TmMoO4Br (P-1); r2SCAN; electron mass (at 17° from [1−11]) 1.6 m_e; electron mass (at 16° from [110]) 2.1 m_e; electron mass (at 15° from [011]) 2.5 m_e